r²SCAN+rVV10 predicts that the MoSi2(101) (I4/mmm)/P2O5(100) (Pnma) interface, coincidence cell 2 (remark: this method failed a lab check: work of separation) has a separation work of 0.149 J/m².
r²SCAN+rVV10 predicts that Fm-3m Pt(100) on I4/mcm BaTe2(112), fit 2 (remark: this method failed a lab check: work of separation) has a separation work of 2.17 J/m².
r²SCAN+rVV10 gives P63/mmc Hf3Al3C5(0001) on P-6m2 GaSe(0001), fit 2 (remark: this method failed a lab check: work of separation) a separation work of 1.02 J/m².
r²SCAN+rVV10 predicts that the PtTe2(0001) (P-3m1)/Nb3Ge(111) (Pm-3n) interface has a separation work of 2.47 J/m², a shortest film–substrate distance of 2.74 Å and a work function of PtTe2 minus that of Nb3Ge of 0.895 eV.
r²SCAN+rVV10 gives the Sc3InN(100) (Pm-3m)/Ru(10-10) (P63/mmc) interface a separation work of 4.08 J/m², a shortest film–substrate distance of 2.15 Å and a work function of Sc3InN minus that of Ru of -1.53 eV.
r²SCAN+rVV10 gives the Ca2ZnN2(001) (I4/mmm)/Ga2O3(0001) (R-3c) interface a separation work of 1.80 J/m², a shortest film–substrate distance of 1.88 Å and an interfacial dipole energy of -1.19 eV.
r²SCAN+rVV10 gives the SrHfO3(001)–Na(110) interface (remark: this method failed a lab check: a work of adhesion's change between two substrates) an ideal work of separation (W_sep) of 0.730 J/m², an adhesion energy Wad (capped at twice the metal's surface energy) of 0.526 J/m² and a Young contact angle θY of 0 degrees.
r²SCAN+rVV10 gives the Ta(110) (Im-3m)/Ba3TiS5(001) (I4/mcm) interface (remark: this method failed a lab check: work of separation) a separation work of 1.45 J/m².